DFT results

Within HSE06 on r2SCAN geometries, an O vacancy holding one H (charge 0; with one electron trapped on metals) in a-InGaZnO<sub>4</sub> cooled at a rate of 270 × 10¹² K/s (remark: not checked against measurements; a learned potential made the glass; such forms are almost never the stable ones; some sites may ionize in a larger cell; some sites aren't minima in HSE06) is found to have a standard deviation of the full EPR spectrum due to In, Ga and H hyperfine coupling, averaged over 11 sites of 459.1 mT, a minimum standard deviation of the full EPR spectrum due to In, Ga and H hyperfine coupling among 11 sites of 123.0 mT, a standard deviation σ of the entire electron paramagnetic resonance spectrum due to indium, gallium and hydrogen hyperfine splittings, largest of 11 sites of 767.2 mT and a 1σ dispersion across 11 sites of the root-mean-square width of the complete electron paramagnetic resonance spectrum from In, Ga and H hyperfine couplings of 215.5 mT.